Calculated properties

crystal  space group  system  theory  remark  result
the reaction Ti(N(CH3)2)Cl* → Ti(N(CH3)2)* + Cl* on N/Ti-terminated TiN(100)  -  -  rev-vdW-DF2  this method puts whole depositions too far uphill  reaction energy (each species adsorbed separately) 1.59 eV
reaction Mo((CH3)3CN)2Cl2(g) + 8 O2(g) → Mo(s) + 8 CO(g) + N2(g) + 2 HCl(g) + 8 H2O(g)  -  -  ωB97M-V with measured sublimation enthalpies  this method missed its lab check  reaction enthalpy at 298 K -27.15 eV
unsupported 6-cation-layer (001) slab cleaved from ferroelectric o-HfO2 (Pca21)  -  polar axis c, with 1 H2O taken up on each face per 26 Å² cell, faces named by its polarization as cut  r2SCAN+rVV10  not checked against measurements; the film left that phase as it relaxed, and what it became depends on the search  mean cation Bader charge in cation layer 1 (counted from the polarization's positive face) 2.62 e; mean cation Bader charge in cation layer 2 (counted from the polarization's positive face) 2.64 e; mean cation Bader charge in cation layer 3 (counted from the polarization's positive face) 2.65 e; mean cation Bader charge in cation layer 4 (counted from the polarization's positive face) 2.65 e; mean cation Bader charge in cation layer 5 (counted from the polarization's positive face) 2.64 e; mean cation Bader charge in cation layer 6 (counted from the polarization's positive face) 2.62 e
fluorinated bixbyite In2O3(111), with 3.4 bridging F per nm², after replacing 3.4 O per nm² by 2 F each  -  1.78 nm² cell  r2SCAN+rVV10  a rebuilt layer, which a real surface needn't reach; from a provisional projection  mean F-In ICOHP (added F bonded to 3 In) -2.41 eV; mean F-In bond order ICOBI (added F bonded to 3 In) 0.24
polar orthorhombic (Pca21) HfO2 with Ba on 3.12% of the cation sites and compensating vacancies on 1.56% of the O sites  -  (001) film at -2% biaxial strain, one quasi-random Hf31BaO63 cell, uniform polarization reversal with the polar and spacer layers swapping roles  HSE06 on r2SCAN+rVV10 geometries  not checked against measurements  switching barrier 92.0 meV per formula unit
the gas-phase reaction ReCp(CO)2(OH2) → ReCp(CO)(OH2) + CO  -  -  PBE0-D3(BJ)  not checked against measurements  bond dissociation enthalpy at 298 K 280.4 kJ/mol; reaction entropy at 298 K and 1 bar 166 J/(mol K)
methylated a-SiO2 representing SiOCH, with surface densities of 2.8 nm⁻² for Si-CH3 and 1.4 nm⁻² for OH  -  reaction EtSH → SEt* + H* (by S-H scission, opening one of the surface's Si-O bonds; EtSH = ethanethiol), 1.45 nm² cell, gas at 10 Pa  transition-state theory on HSE06-D3(BJ)//r2SCAN+rVV10  r2SCAN+rVV10 missed its lab check on sticking probabilities; one patch of a glass that a learned potential made; the product can fall back, so it assumes a further step that takes 1 s; the slab may have a lower form  log10 of the net rate per site in s⁻¹, ignoring competing reactions (150 °C) -10.6; log10 of the net rate per site in s⁻¹, ignoring competing reactions (250 °C) -10.6; log10 of the net rate per site in s⁻¹, ignoring competing reactions (350 °C) -11.1; log10 of the net rate per site in s⁻¹, ignoring competing reactions (450 °C) -11.4
theta-tantalum nitride  P-6m2, no. 187  gallium dopant on a tantalum site (Ga_{Ta})  r2SCAN  not checked against measurements  lowest principal value of the elastic dipole (positive if it expands the crystal) -1.0 eV; middle principal value of the elastic dipole (positive if it expands the crystal) -1.0 eV; highest principal value of the elastic dipole (positive if it expands the crystal) 4.7 eV
gas-phase reaction Te(NiPr2)2 → Te(NHiPr)(NiPr2) + propene  -  -  CCSD(T)//PBE0-D3(BJ)  not checked against measurements  activation enthalpy at 298 K (one step) 258.2 kJ/mol
beta-silicon nitride  -  iron interstitial defect (Fe_{i}), charge -2, spin 1, about Cs symmetry, nucleus: Si with 4 N at 1.80 to 1.82 Å and 1 Fe at 2.42 Å, 2.42 Å from the atom with the most spin  HSE06  -  net spin on the atom (in its Voronoi cell) -0.071 electrons; net s spin on the atom (in its PAW sphere) -0.012 electrons; net p spin on the atom (in its PAW sphere) -0.020 electrons; net d spin on the atom (in its PAW sphere) -0.010 electrons
gas-phase reaction InCl2(NEt2) → InCl(NEt2) + Cl  -  -  a collision-limit estimate on r2SCAN-D4//PBE0-D3(BJ)  not checked against measurements  log10 of an upper bound on the high-pressure rate constant in s⁻¹ (200 °C) -21.2; log10 of an upper bound on the high-pressure rate constant in s⁻¹ (300 °C) -14.5; log10 of an upper bound on the high-pressure rate constant in s⁻¹ (400 °C) -9.8
H⁻ production by DEA to gas-phase RhH(CO)3 with Rh(CO)3 as the neutral fragment  -  -  ωB97M-V//ωB97X-D3(BJ)  not checked against measurements  thermochemical threshold energy at 0 K 2.30 eV
H3O⁺-mediated hydrolytic rupture of the Zr–N bond of the oxidized zirconium nitride surface model ZrF3-NHZr(OH)3 in aqueous acid  -  3 further explicit waters, etchant at 1 mol/L, hydrolysis  r2SCAN-D4/SMD//B3LYP-D4  this method missed its lab check; the change with temperature is unreliable; the metal has fewer neighbors than in many solids, so may react far more easily than its film; the metal may hold too few waters; ωB97M-V's barriers on metals are below measured ones; forms with a further bridge, which can be much lower, were left out  log10 of the Eyring rate per bond in s⁻¹ (80 °C, 1 mol/L of etchant) 5.0; log10 of the Eyring rate per bond in s⁻¹ (160 °C, 1 mol/L of etchant) 6.5
a-InGaZnO4  -  In atom (bonded to 6 O at 2.07 to 2.35 Å), defect-free, quenched sample 7  LAK on r2SCAN geometries  such values missed their lab check, which had only other elements; a learned potential made the glass  quadrupole coupling C_Q of ¹¹⁵In -270 MHz
substitutional defect H_Se in an unsupported 1T-PtSe2 sheet one monolayer thick  -  -  HSE06  such sites, shapes and spins missed their lab check  distance from the H atom to its nearest neighbour, Pt (charge -1) 1.56 Å; Bader charge of the H atom (charge -1) -0.03 e
the bcc Mo(110) / about 10 Å of melt-quenched TaN / fcc Cu(111) junction  -  the lowest in energy of 3 small samples, listed from the bottom up, matched at 11:14 surface cells, strained by up to 1.7%, each crystal's close-packed rows turned from the last one's by 4°  r2SCAN  this method missed its lab check; a learned potential made the glass  rigid work of separation (at the weakest rigid cut) 2.96 J/m²; relaxed work of separation (at the weakest rigid cut) 2.82 J/m²; rigid work of separation (between the lower Mo and the TaN) 5.21 J/m²; rigid work of separation (between the TaN and the upper Cu) 3.37 J/m²